Crystal, Symmetry, System, Functional, Volume [Å³/atom]
rhombohedral In1 Pb1 Te1, R3̄m, at 1.5 GPa, DFT-LDA, 33.9
Cr2MnSb3, P-3m1, -0.5% biaxial strain in the (0001) plane, DFT (PBEsol), 19.0
trigonal ordered In₀.₅Ga₀.₅S, P3̄m1, "(0001) biaxial strain, ε = -0.75%", PBE+D3, 24.2
rhombohedral Br1 Mn2 Sb1, R3m, -, DFT-LDA, 21.2
GaAlAsSb, R3m, -, r2SCAN meta-GGA, 26.1
tetragonal Hf1 O6 Sn1 Sr2, P4/m, at 12 GPa, RPBE, 13.2
monoclinic Al1 Ga5 P6, Cm, "(001) biaxial strain, ε = -2%", PET-OMAD-S+D3(BJ) (machine-learned potential), 19.1
cubic Co1 Fe1 Ni2, Fm3̄m, -, r2SCAN+rVV10, 11.1